Simulation summary

Within HSE06 hybrid DFT, one N atom replacing one O atom in a-InGaZnO4 at a reduced density of 4.75 g/cm³ (at an O site originally bonded to Zn at 1.95 Å, Zn at 2.00 Å, Zn at 2.05 Å, In at 2.06 Å, Fermi level at the conduction band minimum, against ½N2 and ½O2) (remark: a learned potential made the glass; not checked against measurements, and a related check on crystals missed; a single hole may be bound too weakly; one site in one model) is found to have an E^f (q = 0) of 4.89 eV. Ru(10-15) with adsorbed CH2C(C)CHO was studied in RPBE//rev-vdW-DF2 (remark: the same calculation in rev-vdW-DF2 missed its lab check), where its formation energy taking CH4(g), H2O(g) and H2(g) as reference states equals 4.91 eV. Within rev-vdW-DF2, cyclo[CCH2CH2CHCHCH2CHCH]* on Rh(211) (remark: this method missed its lab check) is found to have a ΔE_form (ref. CH4(g) and H2(g)) of 5.89 eV. Within r²SCAN+rVV10//rev-vdW-DF2, SiH3 adsorbed on (CH3)3CN-precovered Mo(110) with 1.7 (CH3)3CN per nm² (1.75 nm² cell) (remark: the same calculation in rev-vdW-DF2 missed its lab check on clean surfaces; an adsorbed state may be short-lived) is found to have a ΔE_form (ref. SiH4(g) and H2(g)) of -2.44 eV. Within rev-vdW-DF2, CCHCH2CHCCCH2CO adsorbed on Ir(111) (remark: this method missed its lab check) is found to have a formation energy taking CH4(g), H2O(g) and H2(g) as reference states of 7.12 eV. Within optB88-vdW//rev-vdW-DF2, (CH3)3CN adsorbed on the Si-terminated (112) surface of tetragonal MoSi2 (remark: the same calculation in rev-vdW-DF2 missed its lab check) is found to have a formation energy taking CH4(g), NH3(g) and H2(g) as reference states of 1.59 eV. Within r2SCAN meta-GGA, V_O defect in the interface region of a-Al2O3 on a-InGa3Zn2O8 (3.2 Å into the amorphous Al2O3 from interface 1, at a site bonded to 4 Al, Fermi level at the VBM of amorphous InGa3Zn2O8, against O2 molecules) (remark: one site in one model; a lower structure may be missing; not checked against measurements) is found to have a defect formation energy E_f for q = +2 of 0.46 eV.